Simulation summary

Q: What does r²SCAN+rVV10 give for the band of the symmetric Si-C stretch of CH3 bonded to Si (mixed with the Si-N stretch of N bonded to two C and Si; one mode per cell) at the reacting site after the step O-H* + SiMe2(NMe2)2 → O-SiMe2(NMe2)* + HNMe2 on SiO$_{2}$(101) (α-cristobalite, 4.9 single silanols/nm²) (1.6 nm² surface cell) (remark: the product may have lower forms)?
A: The mean internuclear distance r of the bonds taking part in the stretch is 1.852 angstrom and the axial component of the bond's Cartesian interatomic force constant is 15.7 eV/Å².

Task: estimate the scalar-relativistic PBE0 result for a free pair of neutral boron and thallium atoms (lowest-lying state found, central collision (b = 0), energy in the centre-of-mass frame) (remark: not checked against measurements).
Answer: r$_{min}$(E = 300 eV) 0.648 angstrom, r$_{min}$(E = 1000 eV) 0.4345 angstrom and r$_{min}$(E = 3000 eV) 0.2836 angstrom